r2SCAN meta-GGA predicts that P21/c ZrO2 with 6.25% of the cations replaced by Ge (in-plane cell vectors of the polar phase's (111) plane scaled by 0% biaxial strain, own orientation of lowest energy, one special quasi-random Zr30Ge2O64 cell) (remark: not checked against measurements; the monoclinic phase is strongly distorted) has a shortest edge of the pseudocubic cell of 5.089 Å, a middle edge of the pseudocubic cell of 5.185 Å and a longest edge of the pseudocubic cell of 5.422 Å.
HSE06 hybrid DFT gives tetragonal (P42/nmc) HfO2:Sr with Sr at a cation-site fraction of 6.25% and compensating V_O at an O-site fraction of 3.12% (fully relaxed, single Hf30Sr2O62 SQS) (remark: not checked against measurements; the tetragonal cell is distorted, and is tetragonal only on average) a shortest edge of the pseudocubic cell of 5.103 Å, a middle edge of the pseudocubic cell of 5.121 Å and a longest edge of the pseudocubic cell of 5.170 Å.
r2SCAN+rVV10 predicts that tetragonal ZrO2:Ce (P42/nmc, Ce at 12.5% of cations) (in-plane cell vectors of the polar phase's (001) plane scaled by +2% biaxial strain, own orientation of lowest energy, one special quasi-random Zr28Ce4O64 cell) (remark: not checked against measurements; the tetragonal cell is distorted, and is tetragonal only on average) has a shortest edge of the pseudocubic cell of 5.170 Å, a middle edge of the pseudocubic cell of 5.215 Å and a longest edge of the pseudocubic cell of 5.413 Å.
r2SCAN+rVV10 predicts that tetragonal (P42/nmc) HfO2 with Ca on 3.12% of the cation sites and compensating vacancies on 1.56% of the O sites (clamped to the polar phase's (001) plane at -1% biaxial strain, in its own lowest orientation, one quasi-random Hf31CaO63 cell) (remark: not checked against measurements) has a shortest edge of the pseudocubic cell of 4.971 Å, a middle edge of the pseudocubic cell of 5.080 Å and a longest edge of the pseudocubic cell of 5.183 Å.
GGA-PBEsol gives monoclinic (P21/c) HfO2 with Zr on 50% of the cation sites, with the dopants filling adjacent cation planes in turn, normal to the polar phase's c axis (stress-free, Hf16Zr16O64 cell) a shortest edge of the pseudocubic cell of 5.112 Å, a middle edge of the pseudocubic cell of 5.194 Å and a longest edge of the pseudocubic cell of 5.283 Å.
r2SCAN+rVV10 predicts that orthorhombic HfO2 (Pbcn, nonpolar) doped with 3.12 cation% Gd and 1.56 anion% F (fully relaxed, single Hf31GdO63F SQS) (remark: not checked against measurements) has a shortest edge of the pseudocubic cell of 4.925 Å, a middle edge of the pseudocubic cell of 5.211 Å and a longest edge of the pseudocubic cell of 5.712 Å.
GGA-PBEsol predicts that tin-doped monoclinic ZrO2, S.G. P21/c, 3.12% cation-site doping, 1.56% of O sites vacant and uncompensated (fully relaxed, single Zr31SnO63 SQS) (remark: not checked against measurements) has a shortest edge of the pseudocubic cell of 5.115 Å, a middle edge of the pseudocubic cell of 5.223 Å and a longest edge of the pseudocubic cell of 5.290 Å.
HSE06 hybrid DFT gives Y,H-codoped t-Hf0.5Zr0.5O2 (P42/nmc) with 3.12% Y on the cation sublattice and 1.56% H on the anion sublattice (fully relaxed, single Zr16Hf15YO63H SQS) (remark: not checked against measurements) a shortest edge of the pseudocubic cell of 5.073 Å, a middle edge of the pseudocubic cell of 5.074 Å and a longest edge of the pseudocubic cell of 5.197 Å.
GGA-PBEsol gives O-deficient, Al-doped monoclinic Hf0.5Zr0.5O2 (P21/c), 12.5% of cation sites holding Al and 3.12% of O sites empty for charge neutrality (in-plane cell vectors of the polar phase's (001) plane scaled by +2% biaxial strain, own orientation of lowest energy, one special quasi-random Hf14Zr14Al4O62 cell) (remark: not checked against measurements) a shortest edge of the pseudocubic cell of 5.071 Å, a middle edge of the pseudocubic cell of 5.095 Å and a longest edge of the pseudocubic cell of 5.322 Å.
r2SCAN meta-GGA predicts that O-deficient, Be-doped monoclinic Hf0.5Zr0.5O2 (P21/c), 6.25% of cation sites holding Be and 3.12% of O sites empty for charge neutrality (fully relaxed, single Hf15Zr15Be2O62 SQS) (remark: not checked against measurements) has a shortest edge of the pseudocubic cell of 5.145 Å, a middle edge of the pseudocubic cell of 5.167 Å and a longest edge of the pseudocubic cell of 5.331 Å.
GGA-PBEsol gives tetragonal (P42/nmc) Hf0.5Zr0.5O2 (clamped to the polar phase's (111) plane at +1% biaxial strain, in its own lowest orientation, one quasi-random Hf16Zr16O64 cell) (remark: not checked against measurements) a shortest edge of the pseudocubic cell of 5.070 Å, a middle edge of the pseudocubic cell of 5.071 Å and a longest edge of the pseudocubic cell of 5.198 Å.
GGA-PBEsol gives the antipolar Pbca polymorph of HfO2 containing 6.25% lanthanum in its cation sublattice and 3.12% fluorine in its anion sublattice (fully relaxed, single Hf30La2O62F2 SQS) (remark: not checked against measurements) a shortest edge of the pseudocubic cell of 5.041 Å, a middle edge of the pseudocubic cell of 5.097 Å and a longest edge of the pseudocubic cell of 5.242 Å.
r2SCAN+rVV10 predicts that monoclinic P21/c HfO2 co-doped with Ca (6.25%) and Mo (6.25%) on the cation sublattice (fully relaxed, single Hf28Ca2Mo2O64 SQS) (remark: not checked against measurements) has a shortest edge of the pseudocubic cell of 5.094 Å, a middle edge of the pseudocubic cell of 5.195 Å and a longest edge of the pseudocubic cell of 5.254 Å.
r2SCAN meta-GGA predicts that the antipolar Pbca polymorph of ZrO2 containing 12.5% lanthanum in its cation sublattice and 6.25% fluorine in its anion sublattice (fully relaxed, single Zr28La4O60F4 SQS) (remark: not checked against measurements) has a shortest edge of the pseudocubic cell of 5.143 Å, a middle edge of the pseudocubic cell of 5.201 Å and a longest edge of the pseudocubic cell of 5.330 Å.
r2SCAN+rVV10 predicts that tetragonal ZrO2:Ce (P42/nmc, Ce at 9.38% of cations) (fully relaxed, single Zr29Ce3O64 SQS) has a shortest edge of the pseudocubic cell of 5.114 Å, a middle edge of the pseudocubic cell of 5.119 Å and a longest edge of the pseudocubic cell of 5.220 Å.
HSE06 hybrid DFT gives tetragonal P42/nmc Hf0.5Zr0.5O2 with Gd and Nb substituting 12.5% and 12.5% of the cations, respectively (fully relaxed, single Hf12Zr12Gd4Nb4O64 SQS) (remark: not checked against measurements; the tetragonal cell is distorted, and is tetragonal only on average) a shortest edge of the pseudocubic cell of 5.113 Å, a middle edge of the pseudocubic cell of 5.126 Å and a longest edge of the pseudocubic cell of 5.207 Å.